Formula; Case; Functional; Remark; Result
4H-SiC; Al at an interstitial site (Al_i), 4H polytype, +3 charge state, defect concentration 1×10²⁰ cm⁻³, free-carrier scattering neglected; HSE06 (partly with r2SCAN force constants) + T-matrix and Boltzmann transport; "the same calculation in r2SCAN missed its lab check on dopants that give free carriers; the defect's scattering is probably a little low"; "mean phonon-defect scattering rate (2 THz) 0.12 ns⁻¹; mean phonon-defect scattering rate (3 THz) 0.63 ns⁻¹; mean phonon-defect scattering rate (4 THz) 2.3 ns⁻¹; mean phonon-defect scattering rate (6 THz) 19 ns⁻¹; mean phonon-defect scattering rate (8 THz) 140 ns⁻¹; mean phonon-defect scattering rate (12 THz) 200 ns⁻¹"
diamond (C); Ca substitutional (Ca_C), 1 × 10²⁰ cm⁻³ defects in the -1 charge state, 1 unpaired electron each, excluding scattering by free carriers; r2SCAN + T-matrix and Boltzmann transport; "this method missed its lab check on dopants that give free carriers; leaves out scattering by the defect's spin or reorientation"; "mean phonon-defect scattering rate (4 THz) 240 ns⁻¹; mean phonon-defect scattering rate (6 THz) 290 ns⁻¹; mean phonon-defect scattering rate (8 THz) 240 ns⁻¹; mean phonon-defect scattering rate (12 THz) 75 ns⁻¹; mean phonon-defect scattering rate (16 THz) 150 ns⁻¹; mean phonon-defect scattering rate (24 THz) 130 ns⁻¹"